Calculated properties

r2SCAN meta-GGA predicts that the (100) surface of orthorhombic gersdorffite (nickel arsenic sulfide) (5.6 Å film) has a ⟨dNN⟩ of 2.276 Å, a z_max − z_min of the slab's atomic positions of 4.081 Å and a shortest interatomic contact of 2.257 Å.
r²SCAN+D3(BJ) predicts that a sheet of Ta2Te2Se [C2/m, No. 12] (2 layers) has a ⟨dNN⟩ of 2.679 Å, a distance between the outermost atomic planes of 11.34 Å and an average layer spacing d_avg of 6.949 Å.
r2SCAN meta-GGA predicts that the (010) surface of SrPt2InSb [P21/m] (4.5 Å film) has a ⟨dNN⟩ of 2.709 Å, a z_max − z_min of the slab's atomic positions of 2.926 Å and a shortest interatomic contact of 2.606 Å.
HSE06 hybrid DFT gives the (100) surface of MgPbS2 [C2/m, No. 12] (5.6 Å film) a ⟨dNN⟩ of 2.561 Å, a z_max − z_min of the slab's atomic positions of 3.030 Å and a shortest interatomic contact of 2.487 Å.
HSE06 hybrid DFT gives the (100) surface of Sr2CuCrO3S [P4/nmm, No. 129] (9.7 Å film) a ⟨dNN⟩ of 2.144 Å, a z_max − z_min of the slab's atomic positions of 8.113 Å and a shortest interatomic contact of 1.813 Å.
DFT (PBEsol) predicts that the (110) surface of ordered CoNiGe0.5Si1.5 [Fmm2, No. 42] (4.4 Å film) has a ⟨dNN⟩ of 2.303 Å, a z_max − z_min of the slab's atomic positions of 2.773 Å and a shortest interatomic contact of 2.237 Å.
r2SCAN meta-GGA gives the (11-20) surface of VTi3C3N [R3m, No. 160] (6.0 Å film) a ⟨dNN⟩ of 1.979 Å, a z_max − z_min of the slab's atomic positions of 4.557 Å and a shortest interatomic contact of 1.892 Å.
HSE06 hybrid DFT predicts that the (10-10) surface of GaAl2P3 [P31m, No. 157] (17.3 Å film) has a ⟨dNN⟩ of 2.345 Å, a z_max − z_min of the slab's atomic positions of 15.76 Å and a shortest interatomic contact of 2.295 Å.
r2SCAN meta-GGA predicts that the (100) surface of AlSnS2 [I4/mcm, No. 140] (15.6 Å film) has a ⟨dNN⟩ of 2.394 Å, a z_max − z_min of the slab's atomic positions of 13.91 Å and a shortest interatomic contact of 2.275 Å.
DFT (PBEsol) predicts that the (110) surface of GdPd2In [Fm-3m, No. 225] (7.1 Å film) has a ⟨dNN⟩ of 2.792 Å, a z_max − z_min of the slab's atomic positions of 4.992 Å and a shortest interatomic contact of 2.722 Å.
r2SCAN meta-GGA gives the (11-20) surface of PdNiAuIn2 [P3m1] (4.4 Å film) a ⟨dNN⟩ of 2.623 Å, a z_max − z_min of the slab's atomic positions of 2.734 Å and a shortest interatomic contact of 2.522 Å.
DFT (PBEsol) predicts that a (010) film of Hf2NiGeSi (about 8 Å thick (on the ordered crystal's own axes), with Pd for the outermost Ge) has a ⟨dNN⟩ of 2.474 Å, a distance between the outermost atomic planes of 6.119 Å and a first-neighbor distance from a substitutional site to the film's host atoms of 2.589 Å.
r2SCAN meta-GGA predicts that the (010) surface of LaPd8In2 [P-1] (18.5 Å film) has a ⟨dNN⟩ of 2.754 Å, a z_max − z_min of the slab's atomic positions of 17.86 Å and a shortest interatomic contact of 2.701 Å.
r2SCAN meta-GGA predicts that the (001) surface of CaMg4Au2 [P42/mnm, No. 136] (6.7 Å film) has a ⟨dNN⟩ of 2.765 Å, a z_max − z_min of the slab's atomic positions of 4.388 Å and a shortest interatomic contact of 2.667 Å.
HSE06 hybrid DFT predicts that the (11-20) surface of Na2CdSTe [P3m1, No. 156] (6.8 Å film) has a ⟨dNN⟩ of 2.663 Å, a z_max − z_min of the slab's atomic positions of 4.985 Å and a shortest interatomic contact of 2.441 Å.
HSE06 hybrid DFT predicts that the (11-20) surface of RbLi2AcBi2 [P-3m1, No. 164] (7.3 Å film) has a ⟨dNN⟩ of 3.045 Å, a z_max − z_min of the slab's atomic positions of 6.216 Å and a shortest interatomic contact of 2.705 Å.
DFT (PBEsol) predicts that the (010) surface of CaAgSb [Pnma, No. 62] (4.6 Å film) has a ⟨dNN⟩ of 2.824 Å, a z_max − z_min of the slab's atomic positions of 2.487 Å and a shortest interatomic contact of 2.800 Å.
r2SCAN meta-GGA predicts that the (0001) surface of Mg4Zn3 [P63/m] (6.9 Å film) has a ⟨dNN⟩ of 2.776 Å, a z_max − z_min of the slab's atomic positions of 5.102 Å and a shortest interatomic contact of 2.664 Å.
r2SCAN meta-GGA predicts that the (110) surface of Nb4VC5 [C2/m] (8.8 Å film) has a ⟨dNN⟩ of 2.066 Å, a z_max − z_min of the slab's atomic positions of 7.946 Å and a shortest interatomic contact of 1.889 Å.
HSE06 hybrid DFT predicts that the (11-20) surface of Cd3ZnSTe3 [R3m] (4.4 Å film) has a ⟨dNN⟩ of 2.587 Å, a z_max − z_min of the slab's atomic positions of 2.977 Å and a shortest interatomic contact of 2.464 Å.
HSE06 hybrid DFT predicts that the (11-20) surface of LiCaGaF6 [P312, No. 149] (5.1 Å film) has a ⟨dNN⟩ of 1.844 Å, a z_max − z_min of the slab's atomic positions of 4.736 Å and a shortest interatomic contact of 1.739 Å.
DFT (PBEsol) gives the (100) surface of NpOSe [P4/nmm, No. 129] (7.6 Å film) a ⟨dNN⟩ of 2.382 Å, a z_max − z_min of the slab's atomic positions of 6.590 Å and a shortest interatomic contact of 2.065 Å.
HSE06 hybrid DFT predicts that the (110) surface of BaMgGe [P213, No. 198] (5.1 Å film) has a ⟨dNN⟩ of 2.926 Å, a z_max − z_min of the slab's atomic positions of 3.638 Å and a shortest interatomic contact of 2.744 Å.
DFT (PBEsol) predicts that a (110) film of Ba3Ga2 (about 12 Å thick, with Eu for the outermost Ba) has a ⟨dNN⟩ of 3.023 Å, a distance between the outermost atomic planes of 9.861 Å and a first-neighbor distance from a substitutional site to the film's host atoms of 3.138 Å.